pristine Mo(110), ordered monolayer of the carboxylic acid C3H6O2 (R-COOH → RCOO* + ½ H2, R = ethyl), packing density 4.09 molecules/nm², 2 per supercell | r2SCAN+rVV10 on rev-vdW-DF2 geometries (remark: not checked against measurements) | work function of the uncoated surface: 4.77 eV
pristine Cu(111), ordered monolayer of the thiol C11H24S (R-SH → RS* + ½ H2, R = undecyl), packing density 5.21 molecules/nm², 2 per supercell | optB88-vdW on rev-vdW-DF2 geometries (remark: not checked against measurements; noisy by about 0.05 eV) | work function of the uncoated surface: 5.09 eV
pristine Ag(111), ordered monolayer of the phosphonic acid C18H39O3P (R-PO(OH)2 → RPO3H* + ½ H2, R = octadecyl), packing density 3.47 molecules/nm², 1 per supercell | optB88-vdW on rev-vdW-DF2 geometries (remark: not checked against measurements; noisy by about 0.05 eV) | work function of the uncoated surface: 4.81 eV
pristine Ir(111), ordered monolayer of the thiol C12H26S (R-SH → RS* + ½ H2, R = dodecyl), packing density 3.93 molecules/nm², 1 per supercell | rev-vdW-DF2 (remark: not checked against measurements) | work function of the uncoated surface: 5.78 eV
pristine Au(111), ordered monolayer of the thiol C11H25NS (R-SH → RS* + ½ H2, R = 11-aminoundecyl), packing density 4.58 molecules/nm², 1 per supercell | optB88-vdW on rev-vdW-DF2 geometries (remark: not checked against measurements; noisy by about 0.05 eV; without the herringbone reconstruction) | work function of the uncoated surface: 5.46 eV
bare Ta(110), ordered monolayer of the carboxylic acid C19H38O2 (R-COOH → RCOO* + ½ H2, R = octadecyl), 3.72 molecules per nm², 2 per cell | rev-vdW-DF2 (remark: not checked against measurements) | work function of the uncoated surface: 5.01 eV
pristine W(110), ordered monolayer of the thiol C11H22S (R-SH → RS* + ½ H2, R = undec-10-enyl), packing density 4.72 molecules/nm², 1 per supercell | optB88-vdW on rev-vdW-DF2 geometries (remark: not checked against measurements; noisy by about 0.05 eV) | work function of the uncoated surface: 5.07 eV
bare Co(0001), ordered monolayer of the phosphonic acid C8H19O3P (R-PO(OH)2 → RPO3H* + ½ H2, R = octyl), 3.17 molecules per nm², 1 per cell | optB88-vdW on rev-vdW-DF2 geometries (remark: not checked against measurements; noisy by about 0.05 eV) | work function of the uncoated surface: 5.24 eV
pristine (100) face of TiN, ordered monolayer of the phosphonic acid C10H6F17O3P (R-PO(OH)2 → RPO3* + H2, R = 1H,1H,2H,2H-perfluorodecyl), packing density 3.74 molecules/nm², 2 per supercell | optB88-vdW on rev-vdW-DF2 geometries (remark: not checked against measurements; noisy by about 0.05 eV) | work function of the uncoated surface: 3.19 eV
pristine Ru(0001), ordered monolayer of the carboxylic acid C9H18O2 (R-COOH → RCOO* + ½ H2, R = octyl), packing density 5.29 molecules/nm², 1 per supercell | optB88-vdW on rev-vdW-DF2 geometries (remark: not checked against measurements; noisy by about 0.05 eV) | work function of the uncoated surface: 5.32 eV
pristine Pt(111), ordered monolayer of the thiol C12H26S (R-SH → RS* + ½ H2, R = dodecyl), packing density 4.28 molecules/nm², 2 per supercell | optB88-vdW on rev-vdW-DF2 geometries (remark: not checked against measurements; noisy by about 0.05 eV) | work function of the uncoated surface: 6.00 eV